DFT results

With MACE-MPA-0 (machine-learned potential), we obtain for Pt8Co2ZnHg (I4/mmm) a lowest optical phonon frequency at Γ (imaginary shown as negative) of 49.72 1/cm. With LDA, we obtain for NaRb₂P (#194) (biaxial ε∥ = +0.75%, (0001) plane) a lowest optical phonon frequency at Γ (imaginary shown as negative) of 53.89 1/cm. With SevenNet-l3i5 (machine-learned potential), we obtain for Ba2MnTeO6 (Fm-3m) (remark: not the ground state) a lowest optical phonon frequency at Γ (imaginary shown as negative) of 80.60 1/cm. Calculations on CrRh2 (Immm) with GGA-PBEsol (remark: not the ground state; doubtful) yield a lowest optical phonon frequency at Γ (imaginary shown as negative) of 151.0 1/cm.